HSE06 gives the mercury cadmium telluride HgCdTe2 (space group Pbcn) a theoretical monolayer energy gap of 2.22 eV.
r2SCAN predicts that Sn_In-V_In in bixbyite indium oxide (space group Ia-3) has a metastable transition level ε(0/−) measured from the VBM of 1.05 eV and a metastable transition level ε(−/2−) measured from the VBM of 1.00 eV.